First-principles data

r²SCAN+rVV10 predicts that an Ir2P(111) (Fm-3m)/Ti2O3(0001) (R-3c) stack, fit 2 has a work of separation of 2.54 J/m² and a shortest distance across of 2.27 Å.

r²SCAN+rVV10 predicts that P-3m1 PtSe2(0001) on Fm-3m Cu(111) has a work of separation of 1.35 J/m², a shortest distance across of 2.34 Å and a contact potential of 0.0749 eV.